Computed values

- Mn(OH)<sub>4</sub>²⁻ ion in water solution, tetrahedral, sextet: B3LYP-D4/C-PCM with no outer waters Mn–O(hydroxide) bond distance 2.070 Å